DFT results

- CrIr3 (Pmmn, No. 59): r2SCAN meta-GGA Drude plasma energy ħΩ_p 4.73 eV, vF,rms 3.60 ×10⁵ m/s, ρ0λ product 8.59 ×10⁻¹⁶ Ω m², minimum plasma energy ħω_p 3.98 eV, ħω_p (max) 5.58 eV, ρ0λ along the best axis 6.32 ×10⁻¹⁶ Ω m²
- Sr2CuAsN (P21/m, No. 11): r2SCAN meta-GGA Drude plasma energy ħΩ_p 1.82 eV, vF,rms 2.60 ×10⁵ m/s, ρ0λ product 40.5 ×10⁻¹⁶ Ω m², minimum plasma energy ħω_p 0.52 eV, ħω_p (max) 2.90 eV, ρ0λ along the best axis 16.2 ×10⁻¹⁶ Ω m²
- La2ScMg (P4/mmm): r2SCAN meta-GGA Drude plasma energy ħΩ_p 3.43 eV, vF,rms 3.53 ×10⁵ m/s, ρ0λ product 16.0 ×10⁻¹⁶ Ω m², minimum plasma energy ħω_p 3.37 eV, ħω_p (max) 3.53 eV, ρ0λ along the best axis 14.4 ×10⁻¹⁶ Ω m²
- MgFeGa (P4/nmm): r2SCAN meta-GGA Drude plasma energy ħΩ_p 5.48 eV, vF,rms 5.53 ×10⁵ m/s, ρ0λ product 10.9 ×10⁻¹⁶ Ω m², minimum plasma energy ħω_p 5.15 eV, ħω_p (max) 5.64 eV, ρ0λ along the best axis 9.53 ×10⁻¹⁶ Ω m²
- Mg5Pt6Zn (Immm, No. 71): r2SCAN meta-GGA Drude plasma energy ħΩ_p 6.96 eV, vF,rms 10.1 ×10⁵ m/s, ρ0λ product 10.6 ×10⁻¹⁶ Ω m², minimum plasma energy ħω_p 5.48 eV, ħω_p (max) 7.67 eV, ρ0λ along the best axis 8.57 ×10⁻¹⁶ Ω m²
- Sc4GeSe3 (I4/mmm): r2SCAN meta-GGA Drude plasma energy ħΩ_p 4.16 eV, vF,rms 5.74 ×10⁵ m/s, ρ0λ product 17.0 ×10⁻¹⁶ Ω m², minimum plasma energy ħω_p 3.50 eV, ħω_p (max) 4.45 eV, ρ0λ along the best axis 15.2 ×10⁻¹⁶ Ω m²
- Pd2Pt3Zn4 (P-3m1, No. 164): r2SCAN meta-GGA Drude plasma energy ħΩ_p 5.42 eV, vF,rms 8.06 ×10⁵ m/s, ρ0λ product 14.0 ×10⁻¹⁶ Ω m², minimum plasma energy ħω_p 4.58 eV, ħω_p (max) 5.80 eV, ρ0λ along the best axis 12.5 ×10⁻¹⁶ Ω m²
- Rh3Ir2Zn (P4/mmm, No. 123): r2SCAN meta-GGA Drude plasma energy ħΩ_p 6.59 eV, vF,rms 4.62 ×10⁵ m/s, ρ0λ product 5.74 ×10⁻¹⁶ Ω m², minimum plasma energy ħω_p 5.23 eV, ħω_p (max) 7.17 eV, ρ0λ along the best axis 4.89 ×10⁻¹⁶ Ω m²
- BaMg3Pt (Pm-3m): r2SCAN meta-GGA Drude plasma energy ħΩ_p 3.32 eV, vF,rms 5.05 ×10⁵ m/s, ρ0λ product 25.7 ×10⁻¹⁶ Ω m², degree of transport spin polarisation 16 %
- Ca2PdPt3Sb4 (P-4m2): r2SCAN meta-GGA Drude plasma energy ħΩ_p 4.05 eV, vF,rms 5.90 ×10⁵ m/s, ρ0λ product 19.3 ×10⁻¹⁶ Ω m², minimum plasma energy ħω_p 3.55 eV, ħω_p (max) 4.28 eV, ρ0λ along the best axis 17.1 ×10⁻¹⁶ Ω m²
- Y2TiIr3 (P63/mmc, No. 194): r2SCAN meta-GGA Drude plasma energy ħΩ_p 2.81 eV, vF,rms 3.59 ×10⁵ m/s, ρ0λ product 26.5 ×10⁻¹⁶ Ω m², minimum plasma energy ħω_p 1.86 eV, ħω_p (max) 4.10 eV, ρ0λ along the best axis 15.3 ×10⁻¹⁶ Ω m²
- AlCr2S4 (Fd-3m, No. 227): r2SCAN meta-GGA Drude plasma energy ħΩ_p 2.57 eV, vF,rms 3.27 ×10⁵ m/s, ρ0λ product 25.9 ×10⁻¹⁶ Ω m², degree of transport spin polarisation 67 %
- In5Bi (Cmmm, No. 65): r2SCAN meta-GGA Drude plasma energy ħΩ_p 7.04 eV, vF,rms 10.6 ×10⁵ m/s, ρ0λ product 11.2 ×10⁻¹⁶ Ω m², minimum plasma energy ħω_p 6.76 eV, ħω_p (max) 7.33 eV, ρ0λ along the best axis 10.5 ×10⁻¹⁶ Ω m²
- YbNi2Zn3 (P6/mmm, No. 191): r2SCAN meta-GGA Drude plasma energy ħΩ_p 4.91 eV, vF,rms 4.80 ×10⁵ m/s, ρ0λ product 10.6 ×10⁻¹⁶ Ω m², minimum plasma energy ħω_p 3.94 eV, ħω_p (max) 6.42 eV, ρ0λ along the best axis 6.42 ×10⁻¹⁶ Ω m²
- YMgGa3 (I-4m2, No. 119): r2SCAN meta-GGA Drude plasma energy ħΩ_p 4.87 eV, vF,rms 6.19 ×10⁵ m/s, ρ0λ product 13.6 ×10⁻¹⁶ Ω m², minimum plasma energy ħω_p 4.33 eV, ħω_p (max) 5.82 eV, ρ0λ along the best axis 9.14 ×10⁻¹⁶ Ω m²
- Y2MgHf (P4/mmm, No. 123): r2SCAN meta-GGA Drude plasma energy ħΩ_p 2.01 eV, vF,rms 3.06 ×10⁵ m/s, ρ0λ product 41.2 ×10⁻¹⁶ Ω m², minimum plasma energy ħω_p 1.60 eV, ħω_p (max) 2.18 eV, ρ0λ along the best axis 33.9 ×10⁻¹⁶ Ω m²
- Mg2Zn3Ga (Cm): r2SCAN meta-GGA Drude plasma energy ħΩ_p 7.30 eV, vF,rms 11.8 ×10⁵ m/s, ρ0λ product 11.2 ×10⁻¹⁶ Ω m², minimum plasma energy ħω_p 7.03 eV, ħω_p (max) 7.54 eV, ρ0λ along the best axis 10.5 ×10⁻¹⁶ Ω m²
- La2IrPt (Amm2, No. 38): r2SCAN meta-GGA Drude plasma energy ħΩ_p 4.63 eV, vF,rms 6.44 ×10⁵ m/s, ρ0λ product 15.1 ×10⁻¹⁶ Ω m², minimum plasma energy ħω_p 4.18 eV, ħω_p (max) 4.94 eV, ρ0λ along the best axis 13.4 ×10⁻¹⁶ Ω m²
- CaAu9Bi2 (P63/mmc): r2SCAN meta-GGA Drude plasma energy ħΩ_p 3.37 eV, vF,rms 5.70 ×10⁵ m/s, ρ0λ product 25.6 ×10⁻¹⁶ Ω m², minimum plasma energy ħω_p 3.37 eV, ħω_p (max) 3.39 eV, ρ0λ along the best axis 25.2 ×10⁻¹⁶ Ω m²
- PrCuSi (P63/mmc, No. 194): r2SCAN meta-GGA Drude plasma energy ħΩ_p 2.92 eV, vF,rms 3.98 ×10⁵ m/s, ρ0λ product 27.0 ×10⁻¹⁶ Ω m², minimum plasma energy ħω_p 1.60 eV, ħω_p (max) 3.39 eV, ρ0λ along the best axis 21.2 ×10⁻¹⁶ Ω m²
- Pd12Sn3As (P4/mmm, No. 123): r2SCAN meta-GGA Drude plasma energy ħΩ_p 2.29 eV, vF,rms 3.86 ×10⁵ m/s, ρ0λ product 37.8 ×10⁻¹⁶ Ω m², minimum plasma energy ħω_p 1.65 eV, ħω_p (max) 2.55 eV, ρ0λ along the best axis 29.8 ×10⁻¹⁶ Ω m²
- Mg2Al (C2/m, No. 12): r2SCAN meta-GGA Drude plasma energy ħΩ_p 7.84 eV, vF,rms 11.1 ×10⁵ m/s, ρ0λ product 9.44 ×10⁻¹⁶ Ω m², minimum plasma energy ħω_p 7.49 eV, ħω_p (max) 8.15 eV, ρ0λ along the best axis 8.81 ×10⁻¹⁶ Ω m²
- Ca3CmTi4O12 (Pm, No. 6): r2SCAN+U Drude plasma energy ħΩ_p 1.70 eV, vF,rms 2.92 ×10⁵ m/s, ρ0λ product 50.2 ×10⁻¹⁶ Ω m², minimum plasma energy ħω_p 1.50 eV, ħω_p (max) 1.91 eV, ρ0λ along the best axis 42.4 ×10⁻¹⁶ Ω m²
- Zr3Tc2Al (P4/mmm): r2SCAN meta-GGA Drude plasma energy ħΩ_p 4.24 eV, vF,rms 5.30 ×10⁵ m/s, ρ0λ product 15.5 ×10⁻¹⁶ Ω m², minimum plasma energy ħω_p 3.08 eV, ħω_p (max) 4.71 eV, ρ0λ along the best axis 12.7 ×10⁻¹⁶ Ω m²